Calculated properties

formula & symmetry & functional & incompressibility [GPa] \\
\hline
orthorhombic Fe2Ge3Mn & Cmmm, no. 65 & r²SCAN & 108 \\
hexagonal Au2Ca3In3 & P-62m, no. 189 & r²SCAN & 50 \\